DFT results

At the PBEsol ΔSCF on r2SCAN+rVV10 geometries level, a surface Co atom (bonded to H and 9 Co, and to Si of the adsorbate; 0.1 Å above the adsorbate-free surface's top heavy atom) beside the adsorbed product of the step SiH2Cl* → SiH2* + Cl* (earlier: SiH2Cl2 dissociates at its bond to Cl) on adsorbate-free Co (0001) facet (adsorption density 1.19 nm⁻²) (remark: its lab check passed, but had no case like this; the product may have lower forms; about the mean of a spin-split line) shows a Co 2p3/2 core-level shift with respect to the substrate line of -0.02 eV.

At the r2SCAN ΔSCF on r2SCAN+rVV10 geometries level, a surface Co atom (bonded to 7 Si, and to W of the adsorbate; 0.3 Å below the adsorbate-free surface's top heavy atom) beside reacted WCl6 (split into Cl5W (on Co and Si) and Cl (on Si)) on adsorbate-free CoSi2(111) cut to expose an intact Si-Co-Si sandwich layer (adsorption density 0.91 nm⁻²) (remark: its lab check passed, but had no case like this; other products may be lower) shows a Co 2p3/2 core-level shift with respect to the substrate line of 0.34 eV, an initial-state Co 2p3/2 chemical shift referenced to the substrate signal of 0.53 eV and a final-state term of ΔE_B(Co 2p3/2) relative to the substrate peak of -0.19 eV.